According to r2SCAN+rVV10, the reaction nPrCOOH → C4H7O2* + H* (by O-H scission; nPrCOOH = butanoic acid) on amorphous Al<sub>2</sub>O<sub>3</sub> surface bearing 7.2 OH groups per nm² (1.11 nm² of surface per supercell) (remark: one patch of a glass that a learned potential made; the slab has a lower form) has a Bader charge of the reacting Al atom at the transition state of 2.60 e and a Bader charge of the reacting H atom at the transition state of 0.63 e.